crystal	space group	case	method	remark	result
TaMoAs2	Imm2	-	DFT (LDA)	without LO-TO splitting	ω$_{max}$(Γ) 293 cm^-1
Rb3WO3F3	R3	-	DFT-PBEsol	-	lowest optical phonon frequency at Γ (imaginary shown as negative) 57.69 cm^-1; mean electronic dielectric constant ε$_∞$ 2.538; directionally averaged long-wavelength refractive index 1.593; double refraction (n$_e$ − n$_o$) -0.065
PtS$_2$Se$_2$Ti	C2/m	at the lattice parameters of SnPtS$_2$Se$_2$	DFT-HSE06	-	theoretical energy gap 0.8 eV
As$_2$In$_6$SSe$_3$	C2	-	DFT-PBEsol	-	atomic volume 23 Å3/atom